compound; space group; functional; result
Sr₂Au₄In₃Ga intermetallic; P4̄m2, tetragonal; r²SCAN; "Au–In nearest-neighbor distance 2.71 angstrom; Au–Ga nearest-neighbor distance 2.72 angstrom; Sr–In nearest-neighbor distance 3.58 angstrom"
LiTl2SnBr5; Cmc21; r2SCAN+rVV10; "Li–Br nearest-neighbor distance 2.48 angstrom; Sn–Br nearest-neighbor distance 2.75 angstrom; Tl–Br nearest-neighbor distance 3.21 angstrom"
Ho₃Ni₆Ga₂ intermetallic; Im3̄m, cubic; r²SCAN; "Ni–Ga nearest-neighbor distance 2.44 angstrom; Ho–Ni nearest-neighbor distance 2.73 angstrom"
C₁₀H₄F₂O₂S; Pnma, orthorhombic; r2SCAN+rVV10; "C–H nearest-neighbor distance 1.08 angstrom; C–F nearest-neighbor distance 1.35 angstrom; shortest C–C bond length 1.36 angstrom; C–O nearest-neighbor distance 1.37 angstrom; C–S nearest-neighbor distance 1.71 angstrom"
lanthanum nickel rhodium germanide La₂NiRhGe₄; Amm2, orthorhombic; r²SCAN; "Ni–Ge nearest-neighbor distance 2.34 angstrom; Rh–Ge nearest-neighbor distance 2.43 angstrom; La–Ge nearest-neighbor distance 3.17 angstrom"
NbRhIrIn intermetallic; I4̄m2, tetragonal; r²SCAN; "Nb–Ir nearest-neighbor distance 2.80 angstrom; Nb–Rh nearest-neighbor distance 2.80 angstrom; Rh–In nearest-neighbor distance 2.80 angstrom"
Rb2TlGaF6; Fm-3m; r²SCAN; "Ga–F nearest-neighbor distance 1.90 angstrom; Tl–F nearest-neighbor distance 2.61 angstrom; Rb–F nearest-neighbor distance 3.21 angstrom"
Y4AgIn3; P4/mmm; r²SCAN; "Y–Ag nearest-neighbor distance 3.13 angstrom; Y–In nearest-neighbor distance 3.25 angstrom"
NaBi(CO₃)₂; Pmc2₁, orthorhombic; r²SCAN; "C–O nearest-neighbor distance 1.28 angstrom; Bi–O nearest-neighbor distance 2.23 angstrom; Na–O nearest-neighbor distance 2.31 angstrom"
RbLi₇Si₂O₈; C2/m, monoclinic; r²SCAN; "Si–O nearest-neighbor distance 1.64 angstrom; Li–O nearest-neighbor distance 1.88 angstrom; Rb–O nearest-neighbor distance 2.94 angstrom"
magnesium iron oxide Mg₅FeO₆; C2/m, monoclinic; r2SCAN+U; "Mg–O nearest-neighbor distance 2.06 angstrom; Fe–O nearest-neighbor distance 2.14 angstrom"
zinc chromium selenide ZnCr₅Se₈; F4̄3m, cubic; r²SCAN; "Zn–Se nearest-neighbor distance 2.46 angstrom; Cr–Se nearest-neighbor distance 2.47 angstrom"
scandium niobium germanide Sc₂Nb₃Ge₄; Pnma, orthorhombic; r²SCAN; "shortest Ge–Ge bond length 2.56 angstrom; Nb–Ge nearest-neighbor distance 2.60 angstrom; Sc–Ge nearest-neighbor distance 2.76 angstrom"
Tl₂VI₂Br₄; Immm, orthorhombic; r2SCAN+U+rVV10; "V–Br nearest-neighbor distance 2.46 angstrom; V–I nearest-neighbor distance 2.75 angstrom; Tl–Br nearest-neighbor distance 3.52 angstrom"
C₂H₃ON₅; P2₁/m, monoclinic; r2SCAN+rVV10; "H–N nearest-neighbor distance 1.02 angstrom; C–O nearest-neighbor distance 1.23 angstrom; shortest N–N bond length 1.30 angstrom; C–N nearest-neighbor distance 1.32 angstrom"
ytterbium hafnium oxide YbHfO₃; Pnma, orthorhombic; r²SCAN; "Hf–O nearest-neighbor distance 2.09 angstrom; Yb–O nearest-neighbor distance 2.32 angstrom"
Ba₂In₂Bi₃ intermetallic; C2/m, monoclinic; r2SCAN+rVV10; "In–Bi nearest-neighbor distance 2.96 angstrom; Ba–Bi nearest-neighbor distance 3.58 angstrom"
PaHg intermetallic; P6̄m2, hexagonal; r²SCAN; "shortest Hg–Hg bond length 3.17 angstrom; shortest Pa–Pa bond length 3.17 angstrom"
tantalum vanadium carbide TaV₂C; Cmcm, orthorhombic; r²SCAN; "V–C nearest-neighbor distance 2.18 angstrom; Ta–C nearest-neighbor distance 2.44 angstrom"
Tm5Mg24; I-43m; r²SCAN; "shortest Mg–Mg bond length 2.85 angstrom; Tm–Mg nearest-neighbor distance 3.21 angstrom"
potassium lead palladium fluoride KPbPdF₆; Imma, orthorhombic; r²SCAN; "Pd–F nearest-neighbor distance 1.96 angstrom; Pb–F nearest-neighbor distance 2.41 angstrom; K–F nearest-neighbor distance 2.73 angstrom"
Tb2O3; P-3m1; r²SCAN; Tb–O nearest-neighbor distance 2.21 angstrom
ScZrMnNi₃ intermetallic; R3m, rhombohedral; r²SCAN; "Mn–Ni nearest-neighbor distance 2.45 angstrom; Sc–Ni nearest-neighbor distance 2.86 angstrom; Zr–Ni nearest-neighbor distance 2.87 angstrom"
lanthanum palladium gold arsenide La₂Pd₄AuAs₃; P4̄m2, tetragonal; r²SCAN; "Pd–As nearest-neighbor distance 2.42 angstrom; Pd–Au nearest-neighbor distance 2.62 angstrom; La–Pd nearest-neighbor distance 3.34 angstrom"